{"compound": "monoclinic HfO2", "space_group": "P2_1/c, No. 14", "system": "mercury dopant on a hafnium site (HgHf), net spin moment: 0 μB for charge +2, 1 μB for charge +1", "method": "HISS", "remark": "the host also self-traps holes; such values missed their lab check", "vertical emission energy for radiative hole capture at charge state +1 [eV]": 0.10, "optical ionization energy (vertical) for hole detrapping from charge +2 [eV]": 2.69}
{"compound": "β-Si3N4", "space_group": "P63/m", "system": "Cd on Si's site, net spin 1 μB at charge -1 and 0 μB at charge -2", "method": "DD-r2SCAN", "remark": "such values missed their lab check", "vertical transition energy for radiative electron capture, initial charge state -1 [eV]": 3.96, "vertical photoionization energy for electron emission from charge state -2 [eV]": 5.74, "vertical emission energy for radiative hole capture at charge state -2 [eV]": 1.21, "optical ionization energy (vertical) for hole detrapping from charge -1 [eV]": 2.99}
{"compound": "wurtzite GaN", "space_group": "P63mc", "system": "vacancy of Ga next to a vacancy of N, net spin 1 μB at charge +1 and 0 μB at charge 0", "method": "HISS", "remark": "such values missed their lab check", "vertical transition energy for radiative electron capture, initial charge state +1 [eV]": 1.64, "vertical photoionization energy for electron emission from charge state 0 [eV]": 3.10, "vertical emission energy for radiative hole capture at charge state 0 [eV]": 0.96, "optical ionization energy (vertical) for hole detrapping from charge +1 [eV]": 2.42}
{"compound": "monoclinic ZrO2", "space_group": "P21/c", "system": "W on Zr's site, net spin 0 μB at charge +2 and 1 μB at charge +1", "method": "hybrid DFT (HSE06)", "remark": "such energies were too low in their lab check", "vertical transition energy for radiative electron capture, initial charge state +2 [eV]": 1.41, "vertical photoionization energy for electron emission from charge state +1 [eV]": 3.23}